Simulation summary

We ran r2SCAN+rVV10 on a single H atom adsorbed on Cu(110) (remark: this method missed its lab check on barriers) and found that its lowest-barrier direction's hop activation energy is 0.154 eV.